{"compound": "VB2", "space_group": "P63/mmc, No. 194", "method": "PBEsol+DMFT", "largest paramagnetic-state d-shell local moment at long times [Bohr magnetons]": 0.105, "largest unscreened (instantaneous) d-shell local moment [Bohr magnetons]": 1.766, "quasiparticle mass enhancement": 1.171}
{"compound": "Rh3AgGa2", "space_group": "P2/m", "method": "PBEsol+DMFT", "largest paramagnetic-state d-shell local moment at long times [Bohr magnetons]": 0.106, "largest unscreened (instantaneous) d-shell local moment [Bohr magnetons]": 1.180, "quasiparticle mass enhancement": 1.173}